DFT results

## tetragonal F4FeRb (P4/mmm), (001) face
r2SCAN+U results
remark: may be polar
γ_surf: 1.4 J m⁻²